Lu2O3 [Ia-3]; r2SCAN; crystal density 9.51 g/cc; cohesion energy 7.30 eV per atom [lab value: density 9.42 g/cm³ (theoretical density)]
Cd4Se3S [Pmn2_1, no. 31], Zn interstitial; r²SCAN, against HSE06's band edges; deepest defect transition level, from the nearer of the VBM and CBM 0.24 eV
platinum tin telluride (PtSnTe) [Pca2_1, no. 29]; r2SCAN; energy cost of the most favourable interchange of two atoms of different species 0.68 eV
SrCa3O4 [Pm-3m]; r²SCAN with spin-orbit coupling; split-off energy Δ_0 at the VBM in r²SCAN 0.104 eV; VBM spin splitting (r2SCAN) 0.000 meV; linear-in-k spin-splitting parameter of the valence band edge from r²SCAN 0.00 eV Å; proportion of Rashba-type spin texture at the VB edge calculated with r²SCAN 0.00 %; conduction-band split-off energy (r2SCAN) 0.004 eV
lutetium actinium oxide (LuAcO3) [Pnma, no. 62], (121) surface; r2SCAN; surface energy γ 1.19 J/m²
potassium cadmium antimonide (KCd2Sb2) [P4/nmm, no. 129], (102) surface; r²SCAN+rVV10; surface energy γ 0.50 J/m²
indium hafnium oxide (In2HfO5) [Pnma, no. 62]; r2SCAN; mean atomic volume 12.8 Å^3/atom
cubic pyrochlore Ca2Nb2O7, (211) surface; r²SCAN+rVV10 (remark: a learned potential puts a cut that couldn't be used 0.31 J/m² lower; the crystal distorts in a learned potential); electron affinity E_ea calculated with a semilocal XC functional 3.20 eV; VBM depth below vacuum (semi-local functional) 5.18 eV
titanium niobium germanide (Ti2NbGe2) [P4/mbm, no. 127], He interstitial; r2SCAN; binding energy for single-He insertion -2.63 eV; volume occupied by a single inserted He atom 5.4 Å³; net spin moment change of the simulation cell after inserting one helium atom 0.00 Bohr magnetons
Nd2(C4H4O4)2(C2O4)·2H2O [P-1, no. 2]; HSE06 (remark: 4f levels left out); calculated minimum direct band gap 5.48 eV; calculated band gap including spin-orbit coupling 5.48 eV
anilite (Cu7S4), (010) surface; r2SCAN; electron work function 5.38 eV
yttrium zirconium nitride (Y2ZrN3) [I4/mmm, no. 139], (001) surface; RPBE; RPBE E_ads(NH3, molecular) -0.47 eV